r²SCAN with HSE06's shift predicts that amorphous Hf64La36 oxide (remark: a learned potential made the glass) has a calculated Tauc gap energy ET of 5.44 eV and a n at 633 nm of 2.078. r2SCAN gives amorphous Hf64Mg19Nb10Al7 oxide (remark: a learned potential made the glass) a DC dielectric constant of 18.8. r²SCAN with HSE06's shift predicts that Ge0.35Te0.2Se0.45 glass (remark: a learned potential made the glass; this method failed a lab check: Tauc gap, between like materials) has a calculated Tauc gap energy ET of 0.947 eV. r²SCAN+rVV10 gives zirconium aluminum oxynitride glass (Al/(Zr+Al) = 0.2, N/(N+O) = 0.44) (remark: a learned potential made the glass) a mass density of 5.173 g/cm^3, a Young's modulus of 143 GPa, a mean cation coordination number of 5.66, an average nearest-neighbor bond length of 2.112 Å and a formation energy per atom (E_form) of -2.64 eV atom⁻¹.